Simulation summary

At the r2SCAN meta-GGA level, an O atom (bonded to 1 In, 1 Ga and 2 Zn; 3.09 Å from the defect) at an O vacancy (charge 0; the missing O was bonded to 1 In and 3 Zn; nearest metals Zn at 1.5 Å, Zn at 1.7 Å, In at 1.9 Å, Zn at 2.5 Å and Zn at 3.6 Å) in amorphous In-Ga-Zn-O (In:Ga:Zn = 1:1:4) (remark: not checked against measurements; a learned potential made the glass; with the core hole its sign may differ) shows an initial-state O 1s core-level binding energy shift relative to the O average in the defect-free film of -0.05 eV and a change in the atom's initial-state O 1s binding energy on introducing the defect of 0.01 eV.